Computed values

compound	symmetry	system	theory	ionisation energy [eV]
HK3O8Se2 (001) surface	C2/c	top layer half a plane of K, then K and 2 O, from the bulk band edges	hybrid DFT (HSE06)	7.11
CaF6MgMn (10-11) surface	P-31c	top layer F, then Mg (out of MgF) and F, from the bulk band edges	r²SCAN+U	6.76
Mg6O8Si (100) surface	Fm-3m	top layer Mg2SiO4, then O, from the bulk band edges	DFT (r2SCAN)	6.25
Fe2O12Se3 (010) surface	P2_1/c	top layer O (out of Se2O3), then 2 O, O, half a plane of Se, O, Se2O2 (out of Se2O3), O, 2 O, 2 Fe, O, 2 O, O, 2 Fe, 2 O, O, Se2O3, O, 2 O, O and 2 Se, from the bulk band edges	hybrid DFT (HSE06)	11.05